DFT (r2SCAN) predicts that a (110)-oriented surface of cubic TiC (No. 225) (outermost C atom of a stepped slab, thickness 15.3 Å, in-plane cell 4.33 Å × 6.12 Å) has a Bader effective charge Q of -1.66 e and a nearest C–Ti separation of 2.048 angstrom. DFT (r2SCAN) gives a (100)-oriented surface of orthorhombic NiSi (No. 62) (MnP-type structure, axes b < a < c, 15.3 Å slab, cut between atomic planes 0.87 Å apart, with Ni outermost on one side and Si on the other, reconstructed in a cell of 5.56 × 6.69 Å, on the side cut with Si outermost, for the Ni atom 1.78 Å below the outermost atom) (remark: r2SCAN probably overstates the clean faces' magnetism) a Bader effective charge Q of -0.41 e and a nearest Ni–Si separation of 2.266 angstrom.